Computed values

| formula | symmetry | case | functional | remark | result |
|---|---|---|---|---|---|
| N(CH3)3 transfer from adsorbed AlH2(N(CH3)3) to the Al-terminated Ni2Al3(10-11) surface (leaving adsorbed AlH2) | - | - | harmonic transition-state theory on RPBE//rev-vdW-DF2 | only an estimate, as no saddle converged | log10 kf(200 °C) in s⁻¹ 8.4; log10 kf(300 °C) in s⁻¹ 9.4; log10 kf(400 °C) in s⁻¹ 10.1; log₁₀(k_−1/s⁻¹), reverse step, per site with θ = 1 for each reacting adsorbate, T = 300 °C 9.9 |
| CHCHCHCHCHCH adsorbed on the Ir (100) facet | - | - | rev-vdW-DF2 | this method missed its lab check | ΔE_form (ref. CH4(g) and H2(g)) 3.52 eV |
| germanium (100) surface in the 2×1 reconstruction with one hydrogen atom at each end of every dimer | - | etch step (*Ge)GeI3 → *GeI + GeI2(g) (GeI2 leaving; once the site has reacted with 2 HI), 1.28 nm² surface cell | r²SCAN+rVV10 | may include the relief of strain in an etched pit | Δμ per cell along the outward normal (final minus initial surface, any gaseous product removed) 0.22 e Å |
| amorphous InGaZnO4 with 6.9 OH per nm² | - | surface O atom (bonded to Ga, and to Si of the adsorbate; 0.4 Å above the adsorbate-free surface's top heavy atom) beside the adsorbed product of the step O-SiCl3* + H2O → O-SiCl2(OH)* + HCl (earlier: SiCl4 binds at O-H and loses Cl as HCl), coverage 0.86 per nm² | r²SCAN+rVV10 | one small patch, and a learned potential made the glass; the surface is metastable, as it has a lower form; the product may have lower forms | length of the O–Ga bond 1.80 Å; bond length between surface O and adsorbate Si 1.59 Å |
| hydroxylated α-cristobalite SiO2(101) with 4.9 single silanols per nm² | - | reaction O-Mn(EtCp)* + H2S → O-Mn(SH)* + EtCpH (co-reactant's ligand exchange; following O-H* + Mn(EtCp)2 → O-Mn(EtCp)* + EtCpH; the grafted Mn is bonded to one O and one OH of the surface), 1.63 nm² surface cell | r²SCAN+rVV10 | - | Bader charge of the reacting Mn atom at the transition state 1.39 e; Bader charge of the reacting S atom at the transition state -0.36 e; Bader charge of the reacting H atom at the transition state 0.23 e |
| A-type La2O3 | - | C-for-O substitution, spin state with total moment 0 μB for defect charge +6 and 1 μB for defect charge +5, metastable form of the defect at charge +5 | HISS | it has rearranged away from the named sites; one charge is never the lowest (negative U); an unsure charge correction; the host also self-traps holes; such values missed their lab check | vertical optical emission energy, defect to valence band, charge +5 before capture 2.42 eV; vertical absorption energy for exciting a valence band electron to the defect at charge +6 4.86 eV |
| HCOO adsorbed on Mo(110) precovered with 1.1 PhMe per nm² | - | surface cell area 1.75 nm² | optB88-vdW//rev-vdW-DF2 | the same calculation in rev-vdW-DF2 missed its lab check on clean surfaces; the clean surface's cell may differ in width | adsorption energy relative to that on the clean surface (positive = destabilized) -0.05 eV |
| AlN in the NaCl (B1) structure containing 8.33% gallium and 8.33% lanthanum on the metal sites | - | zero pressure, one Al40Ga4La4N48 SQS | r²SCAN+rVV10 | - | average Bader charge per Al atom 2.52 e; average Bader charge per La atom 1.79 e; average Bader charge per Ga atom 1.69 e; average Bader charge per N atom -2.39 e |
| AlCl3* dissociating into AlCl2* and Cl* on Al/Ni-terminated NiAl (110) precovered with 2.4 1-dimethylamino-2-propoxide per square nanometre | - | 1.64 nm² cell, dmap: 1-dimethylamino-2-propoxide | rev-vdW-DF2 | this method missed its lab check on clean surfaces' barriers; the layer has a lower arrangement that the search missed; the saddle has no imaginary mode on a rigid slab; the layer rearranges into a higher form than its reference, and a lower one may exist; the clean surface's cell may differ in width | change in transition-state energy from the clean surface, with both energies relative to the gas -0.69 eV |
| alpha-Al2O3 | - | Y-for-Al substitution neighboring an Al vacancy, charge 0, spin 1/2, about C1 symmetry, nucleus: O with 3 Al at 1.87 to 1.98 Å, with the most spin | HSE06 | a lower, rearranged state exists | p contribution to the site's PAW-sphere spin magnetisation 0.661 electrons |
| a-Ga-Zn-O (cation ratio Ga:Zn = 5:1) | - | O atom (bonded to 3 Ga; 3.10 Å from the defect) at interstitial H (charge +1; as a hydroxyl; nearest metals Ga at 2.5 Å, Ga at 2.6 Å, Ga at 3.1 Å, Ga at 3.4 Å and Ga at 3.5 Å) | HSE06 on r²SCAN geometries | such values missed their lab check; a learned potential made the glass | ¹⁷O C_Q 6.72 MHz |
| adsorbed Pt monomer on compressively strained Ta(110) (1.5%, biaxial) | - | - | PBEsol | the same calculation in r2SCAN+rVV10 missed its lab check on metal adatoms | adsorption energy referenced to the isolated gas-phase atom (negative if bound) -7.664 eV |
| zircon-type HfSiO4 | - | vanadium-for-Hf substitution | r²SCAN with HSE06 band edges | a further charge may be stable; this method missed its lab check | q_max (stable charge states) 1 e; lowest value of q among the stable charge states -2 e |
| (110) surface of GaP, otherwise clean | - | reaction H* + H* → H2(g) (recombinative desorption) at two top atoms that face each other across a trough (Ga-H and P-H), 1.25 nm² supercell | r²SCAN+rVV10 | - | H···H distance at the TS (bond formation) 1.14 Å; TS bond length of the scissile Ga-H bond 1.77 Å; TS bond length of the scissile P-H bond 1.68 Å; lower bound on the magnitude of the TS imaginary frequency 1110 cm^-1 |
| atomic I adsorbed on Si-terminated CoSi2(111) precovered with 1.3 iPr-amd per nm² | - | 1.49 nm² cell, iPr-amd: N,N'-diisopropylacetamidinate | r²SCAN+rVV10//rev-vdW-DF2 | the same calculation in rev-vdW-DF2 missed its lab check on clean surfaces; the clean surface's cell may differ in width | adsorption energy relative to that on the clean surface (positive = destabilized) -0.09 eV |
| 4H-SiC | - | Cl-for-C substitution neighboring a C vacancy, 4H polytype, charge +2, C1 symmetry, atom: the defect's Cl, with 4 Si as neighbours | HSE06 at r²SCAN's lattice | - | Einstein wavenumber ν̃_E in the stiffest direction with the remaining atoms held fixed 305 cm^-1 |
| surface reaction NbBr5* → NbBr4* + Br* on silicon-terminated NbSi2(10-12) precovered with 6.5 CH3/nm² | - | surface cell area 1.53 nm² | optB88-vdW//rev-vdW-DF2 | the same calculation in rev-vdW-DF2 missed its lab check on clean surfaces' barriers; the barrier may be far too high, as the path may not begin at the reactant's lowest pose; the surface itself rearranges; the layer rearranges into a higher form than its reference, and a lower one may exist; may include a further rebuilding of the surface; any barrier to entering the layer is left out; only an estimate, as no saddle converged | Ea,app (from the gas-phase reactant) -0.09 eV |
| amorphous HfO2 with 6.7 OH per nm², after adsorbing 0.8 HF per nm² | - | 1.20 nm² cell | RPBE//r²SCAN+rVV10 | a rebuilt layer, which a real surface needn't reach; one patch of a glass that a learned potential made | change in vacuum level on surface modification, aligned to the potential in the slab interior 0.08 eV |
| B1 SrO with 8 substitutional Ba on the Sr sublattice per 16-formula-unit supercell | - | single SQS, zero stress, space group P1 | HSE06 on r²SCAN+rVV10 geometries | not checked against measurements | calculated E_gap 3.7 eV |
| the reaction SiCl2F2* → SiCl2F* + F* on Si-terminated HfSi(210) (axes b < c < a) | - | - | rev-vdW-DF2 | not checked against measurements | energy change of the surface reaction, each species adsorbed on its own -1.72 eV |
| short-circuited Pt(111)/wurtzite AlN(0001)/Pt(111) capacitor | - | 8 cation planes thick, fcc Pt strained to fit the film, abrupt single-domain model, with 1 N added for each outermost cation at its top interface, polarized toward the top interface | r²SCAN+rVV10 | not checked against measurements | bulk value of the average out-of-plane cation–anion polar shift 0.59 Å |
| O_i in the interface region of Al2O3 on As-terminated In0.5Ga0.5As(001) | - | 0.0 Å into the amorphous Al2O3 from interface 1, the upper As-terminated (001) face of In0.5Ga0.5As against Al2O3, bonded to 2 Al + 1 Ga at charge 0, bonded to 2 Al at charge -2 | r2SCAN | one site in one model; one charge is only metastable; the glass itself may hold the carrier; the defect moves or rebonds away from this site; the same calculation in HSE06 missed its lab check | Et − Ev (0/-2), In0.5Ga0.5As 0.79 eV |
| N at a subsurface interstitial site of Sc-terminated ScSi(010) | - | axes c < a < b, the most weakly bound atom of an adsorbed layer of 10.3 N atoms/nm² (6 per cell), with the others left on the surface, most stable site 2.15 to 4.3 Å deep | rev-vdW-DF2 | a host atom moved far off its site | wavenumber ν̃ of the lowest of three localised nitrogen vibrations in a static lattice 253 cm^-1; median of the three nitrogen vibration frequencies in the rigid-lattice approximation 307 cm^-1; N vib. freq. (fixed host, max. of 3 modes) 759 cm^-1 |
| monoclinic ZrO2 | P21/c | Ga-for-Zr substitution, spin state with total moment 2 μB for defect charge +1 and 1 μB for defect charge 0, metastable form of the defect at charge +1 | DD-r²SCAN | the same atoms are lower as another defect; the host also self-traps holes; from an extrapolated curve; such barriers missed their lab check, and real ones can be far lower | classical activation energy for hole capture at charge 0, from the CC diagram 0.01 eV; activation barrier for capture of a hole at charge 0, Marcus model 0.03 eV |
| Ti vacancy in a stack of monoclinic HfO2(010) between TiN(001) electrodes with 7.5 more O per nm² | - | 4.4 Å into the electrode, measured from interface 1, bonded to 6×N, 9.4×10¹³/cm² | r2SCAN | one site in one model; not checked against measurements | formation enthalpy at the electrode's Fermi level, hcp titanium reference 3.80 eV |
| ZnSe | - | H at an interstitial site, μ_tot(q = +1) = 0 μB, μ_tot(q = 0) = 1 μB | r2SCAN | a lower electronic state was found; one charge is never the lowest (negative U); from an extrapolated curve; such values missed their lab check | Franck–Condon shift dFC in charge state 0, from the geometry of charge state +1 1.12 eV |
| SiH4* → SiH3* + H* on Ru(0001) with 3.1 nm⁻² of preadsorbed N,N'-dimethylacetamidinate | - | 1.59 nm² cell, Me-amd: N,N'-dimethylacetamidinate | harmonic transition-state theory on r²SCAN+rVV10//rev-vdW-DF2 | the same calculation in rev-vdW-DF2 missed its lab check on clean surfaces' barriers; an adsorbed state may be short-lived; it may split as it lands | log10 kf(200 °C) in s⁻¹ 12.9; log10 kf(300 °C) in s⁻¹ 12.9; log10 kf(400 °C) in s⁻¹ 12.9 |
| reaction Cu(P(CH3)3)(Cp)* → Cu(cyclo[CCHCHCHCH])(P(CH3)3)* + H* on Cu(111) | - | - | harmonic transition-state theory on optB88-vdW//rev-vdW-DF2 | the same calculation in rev-vdW-DF2 missed its lab check on barriers | log10 kf(200 °C) in s⁻¹ -1.1; log10 kf(300 °C) in s⁻¹ 1.2; log10 kf(400 °C) in s⁻¹ 2.9; log10 of the reactive sticking coefficient at 300 °C -0.2 |
| Si0.5Ge0.5(100)-(2×1), with one H on each dimer atom, then modified (added O: 0.8 per nm²) | - | recoil ejection of SiHO from the surface, kick along the outward normal to the group SiHO as a whole with ligands that it shared with its neighbours, which has 1 Si-Si, 1 Si-Ge and 1 O-Si bonds to the surface and whose Si lies 1.38 Å below the highest atom, 1.22 nm² cell at 0 K, one trajectory after a recoil of 10.59 eV | r²SCAN molecular dynamics | - | change in potential energy ΔU at t = 90.25 fs 7.32 eV; change in potential energy ΔU at t = 112.59 fs 7.53 eV; change in potential energy ΔU at t = 136.32 fs 7.91 eV |
| rutile GeO2 | P42/mnm | La-for-Ge substitution | DD-RSH-CAM | a charge may not be stable; less sure for a partly filled d or f shell; the host's gap may be too wide; this method missed its lab check | (1+/0) CTL above the VBM 1.38 eV; (1+/0) CTL below the CBM 3.81 eV; (0/1-) CTL above the VBM 1.70 eV; (0/1-) CTL below the CBM 3.49 eV |
| bixbyite In2O3 | Ia-3 | Ag on In's site, charge +1, spin 1/2, on the In site with 6 O at a mean 2.18 Å, about Ci symmetry, nucleus: In with 6 O at 2.12 to 2.26 Å, 3.34 Å from the atom with the most spin, mean of 2 alike | DD-PBE0 on HSE06 geometries | - | indium-115 quadrupole coupling constant eQV_zz/h 145 MHz; site spin magnetisation (Voronoi-cell integration) -0.001 electrons |
| As DB (backed by 2 Ga) near the Al2O3/GaAs(001) interface (As-terminated GaAs) | - | 0.7 Å into the GaAs from interface 1, the upper As-terminated (001) face of GaAs against Al2O3, total charge -1, reaction: As-H + H in a bond of the channel → bare As + H2 | HSE06 | one path at one site in one model; the bonds that change differ from those named; the H2 is bound to the site; an end point may not be fully relaxed; more than one step, with one saddle converged; the path dips below its end; not checked against measurements | energy of the transition state relative to the final state 0.53 eV |